DFT results

compound	functional	remark	net spin moment [μ_B/atom]
α-TiPt	r2SCAN+D3	in its own antiferromagnetic order	0.00